PBEsol gives TiZrGe (Pmm2) (remark: without LO-TO splitting) a highest phonon wavenumber at q = 0 (without LO–TO splitting) of 304 1/cm.
r²SCAN predicts that Sr4Ga6O12Te (I-43m, #217) (in the Sr4Al6O12Te lattice) (remark: without LO-TO splitting) has a highest phonon wavenumber at q = 0 (without LO–TO splitting) of 877 1/cm.
SevenNet-l3i5 (machine-learned potential) predicts that LuNbO4 (P4/nbm) (remark: without LO-TO splitting) has a highest phonon wavenumber at q = 0 (without LO–TO splitting) of 746 1/cm.
MACE-MPA-0 (machine-learned potential) gives Ga3AlP3Sb (Amm2, #38) (in the Ga3AlAs3Sb lattice) (remark: without LO-TO splitting) a highest phonon wavenumber at q = 0 (without LO–TO splitting) of 331 1/cm.